[r2SCAN] HfO2: monoclinic HfO2 with 1 C, 1 N and 1 H added, and 1 O removed, structure 5a6667: energy relative to the initial configuration = -1.23 eV
[PBEsol] Si: silicon with 2 Sb added and 1 Si removed, in charge state +1, structure 0e260f: energy relative to the initial configuration = -0.11 eV